First-principles data

## hydroxylated α-cristobalite SiO2(101) (single silanols, 4.9 OH/nm²), band of the skeletal bend at CH bonded to two C and Ir (mixed with the skeletal bend at Ir bonded to four C and O; the 3rd highest in wavenumber of 4 such; one mode per cell) at the reacting site after the step O-H* + Ir(MeCp)(chd) → O-Ir(chd)* + MeCpH (chd = 1,3-cyclohexadiene), cell area 1.6 nm²
r²SCAN+rVV10 results
remark: the product may have lower forms
fraction of the band's vibrational character from the assigned motion: 53 %